* Ba3SrRu2O9 [#15]: DFT-r2SCAN average spin moment per Ru atom including induced moments 2.82 μ_B
* K2Tl2IrO6 [#12]: DFT-r2SCAN nearest-neighbour Ir–O distance 1.98 Å, nearest-neighbour Tl–O distance 2.34 Å, nearest-neighbour K–O distance 2.68 Å